DFT results

Compound & Functional & Remark & Work of interfacial separation [J/m²] \\
\hline
β-W(111) grown on rhombohedral InSe(0001) & r2SCAN+rVV10 & this method failed a lab check: work of separation & 2.21 \\